PBEsol run on Q³ α-cristobalite SiO2(101) surface (4.9 SiOH nm⁻²), band of the O-H stretch of hydrogen-bonded OH bonded to Si (one mode per cell) at the reacting site after the step O-H* + Ir(EtCp)(cod) → O-Ir(cod)* + EtCpH (cod = 1,5-cyclooctadiene), 1.6 nm² cell (remark: not checked against measurements; another conformer than in r2SCAN+rVV10; the product may have lower forms) finished: out-of-plane IR intensity per cell = 43 km/mol